Computed values

m-HfO$_{2}$, pair made of F substituting for O and Lu substituting for Hf (FO–LuHf), charge +1, spin 1/2, on the O site with 3 Hf at a mean 2.08 Å, about C1 symmetry, nucleus: Hf with 7 O at 2.06 to 2.18 Å, 2.13 Å from the atom with the most spin by hybrid DFT (HSE06) => site spin magnetisation (Voronoi-cell integration) -0.019 electrons, net s-electron spin within the atom's projector augmented-wave sphere -0.001 electrons, p-projected spin magnetization within the atom's PAW sphere -0.001 electrons, N$_{d}$↑ − N$_{d}$↓ in the atom's PAW sphere -0.019 electrons
hafnium zirconium oxide HfZrO$_{4}$ [Pc, no. 7], pair made of Si substituting for Hf and the O self-interstitial (Si$_{\mathrm{Hf}}$–O$_{\mathrm{i}}$), polar orthorhombic phase, Hf and Zr in alternate (001) planes, charge +1, spin 1/2, about C1 symmetry, nucleus: Si with 6 O at 1.73 to 1.88 Å, part of the defect, 1.83 Å from the atom with the most spin by PBEsol on HSE06 geometries (remark: this charge is never the stable one) => site spin magnetisation (Voronoi-cell integration) -0.004 electrons
alpha-Al$_{2}$O$_{3}$, pair made of Y substituting for Al and Y substituting for Al (YAl–YAl), charge +2, spin 1, about C1 symmetry, nucleus: Y with 9 O at 2.04 to 2.91 Å, part of the defect, 6.14 Å from the atom with the most spin by r2SCAN on HSE06 geometries => site spin magnetisation (Voronoi-cell integration) -0.004 electrons
3C-SiC, pair made of B substituting for C and a C monovacancy (BC–VC), 3C polytype, charge 0, spin 1/2, about Cs symmetry, nucleus: Si with 2 C at 1.86 to 1.87 Å and 1 B at 1.92 Å, 3.0 Å from the atom with the most spin by PBEsol on HSE06 geometries (remark: not a gapped ground state in this method) => site spin magnetisation (Voronoi-cell integration) 0.063 electrons
monoclinic ZrO$_{2}$ [P2$_{1}$/c, no. 14], pair made of La substituting for Zr and an interstitial H atom (La$_{\mathrm{Zr}}$–H$_{\mathrm{i}}$), charge -1, spin 1/2, about C1 symmetry, nucleus: Zr with 7 O at 2.04 to 2.26 Å, 3.34 Å from the atom with the most spin by PBEsol on HSE06 geometries (remark: this charge is never the stable one) => site spin magnetisation (Voronoi-cell integration) 0.061 electrons
zinc blende SiGe [F$\bar{4}$3m, no. 216], Pd substituting for Si (PdSi), an ordered alloy, charge +1, spin 1/2, about C3v symmetry, nucleus: Si with 4 Ge at 2.40 Å, 5.99 Å from the atom with the most spin, mean of 3 alike by hybrid DFT (HSE06) (remark: sensitive to the k-mesh) => site spin magnetisation (Voronoi-cell integration) 0.014 electrons, net s-electron spin within the atom's projector augmented-wave sphere 0.001 electrons, p-projected spin magnetization within the atom's PAW sphere 0.005 electrons
wurtzite AlN [P63mc], Sc on Al's site next to Ti on Al's site, charge -1, spin 1, about Cs symmetry, nucleus: Ti with 4 N at 2.03 to 2.22 Å, part of the defect and with the most spin by DD-PBE0 on HSE06 geometries => site spin magnetisation (Voronoi-cell integration) 1.419 electrons
rutile TiO$_{2}$ [P4$_{2}$/mnm, no. 136], Mo substituting for Ti (MoTi), charge 0, spin 1, about C2h symmetry, nucleus: Ti with 6 O at 1.89 to 2.00 Å, 2.97 Å from the atom with the most spin, mean of 2 alike by r2SCAN on HSE06 geometries => site spin magnetisation (Voronoi-cell integration) 0.039 electrons
beta-Si3N4 [P63/m], Mg on Si's site next to Si on N's site, charge -2, spin 1/2, on the N site with 3 Si at a mean 1.74 Å, about Cs symmetry, nucleus: Si with 3 N at 1.76 to 1.78 Å and 1 Si at 2.21 Å, 2.21 Å from the atom with the most spin, mean of 2 alike by PBEsol on HSE06 geometries => site spin magnetisation (Voronoi-cell integration) 0.038 electrons
indium phosphide InP, pair made of P on the In site and P on the In site (PIn–PIn), charge +1, spin 1/2, about C1 symmetry, nucleus: In with 4 P at 2.54 to 2.67 Å, 2.55 Å from the atom with the most spin by PBEsol on HSE06 geometries (remark: this charge is never the stable one) => site spin magnetisation (Voronoi-cell integration) 0.036 electrons
low quartz (SiO$_{2}$), Hg substituting for Si (HgSi), charge +1, spin 3/2, about C1 symmetry, nucleus: Si with 4 O at 1.59 to 1.67 Å, 1.67 Å from the atom with the most spin by DD-PBE0 on HSE06 geometries (remark: a lower, rearranged state exists; the ground state is unsure) => site spin magnetisation (Voronoi-cell integration) -0.004 electrons
magnesium oxide MgO, pair made of Ti substituting for Mg and an interstitial H atom (Ti$_{\mathrm{Mg}}$–H$_{\mathrm{i}}$), charge -1, spin 1, about C3v symmetry, nucleus: Ti with 1 H at 1.69 Å and 6 O at 2.23 to 2.25 Å, part of the defect and with the most spin by hybrid DFT (HSE06) => site spin magnetisation (Voronoi-cell integration) 1.632 electrons, net s-electron spin within the atom's projector augmented-wave sphere 0.009 electrons, p-projected spin magnetization within the atom's PAW sphere 0.012 electrons, N$_{d}$↑ − N$_{d}$↓ in the atom's PAW sphere 1.562 electrons
HfSiO4 [I41/amd], Cu on Hf's site, charge -1, spin 1, about C2v symmetry, nucleus: Hf with 8 O at 2.12 to 2.29 Å, 3.45 Å from the atom with the most spin, mean of 2 alike by hybrid DFT (HSE06) => site spin magnetisation (Voronoi-cell integration) 0.000 electrons
zinc-blende GaP [F-43m], Tc on Ga's site, charge -1, spin 1/2, about C3v symmetry, nucleus: Ga with 4 P at 2.37 Å, 3.81 Å from the atom with the most spin, mean of 6 alike by DD-PBE0 on HSE06 geometries => site spin magnetisation (Voronoi-cell integration) 0.004 electrons
Si, pair made of substitutional Au and substitutional Ga (AuSi–GaSi), charge +1, spin 1/2, about Cs symmetry, nucleus: Si with 4 Si at 2.35 to 2.36 Å, 3.75 Å from the atom with the most spin, mean of 2 alike by PBEsol on HSE06 geometries => site spin magnetisation (Voronoi-cell integration) 0.028 electrons
rutile SnO2 [P42/mnm], Zn on Sn's site next to a vacancy of O, charge +1, spin 1/2, about Cs symmetry, nucleus: Sn with 6 O at 2.01 to 2.08 Å, 4.72 Å from the atom with the most spin by PBEsol on HSE06 geometries => site spin magnetisation (Voronoi-cell integration) -0.001 electrons
hexagonal La$_{2}$O$_{3}$, pair made of an O monovacancy and an interstitial H atom (V$_{\mathrm{O}}$–H$_{\mathrm{i}}$), charge -3, spin 1, on the O site with 4 La at a mean 2.39 Å, about C3v symmetry, nucleus: La with 7 O at 2.37 to 2.79 Å, 3.87 Å from the atom with the most spin, mean of 3 alike by r2SCAN on HSE06 geometries (remark: not fully relaxed) => site spin magnetisation (Voronoi-cell integration) 0.043 electrons
Ge, pair made of substitutional Bi and substitutional C (BiGe–CGe), at the measured lattice, charge 0, spin 1/2, about C3v symmetry, nucleus: Bi with 1 C at 2.56 Å and 3 Ge at 2.71 to 2.72 Å, part of the defect, 2.56 Å from the atom with the most spin by PBEsol on HSE06 geometries => site spin magnetisation (Voronoi-cell integration) 0.061 electrons
bixbyite In$_{2}$O$_{3}$ [Ia$\bar{3}$, no. 206], Os substituting for In (OsIn), charge +2, spin 3/2, on the In site with 6 O at a mean 2.18 Å, about S6 symmetry, nucleus: Os with 6 O at 1.97 to 1.98 Å, part of the defect and with the most spin by r2SCAN on HSE06 geometries => site spin magnetisation (Voronoi-cell integration) 2.013 electrons